With r2SCAN, we obtain for GdNi4Si (Cmmm) a theoretical band gap Eg of 0.0 eV.